Simulation summary

(001) RbBaTa₂Nb₃O₉ surface (P4mm, no. 99) by DFT-r2SCAN -> adsorption energy of H by r2SCAN 0.12 eV, adsorption energy of S by r2SCAN -1.02 eV, adsorption energy of H less that of S by r2SCAN 1.14 eV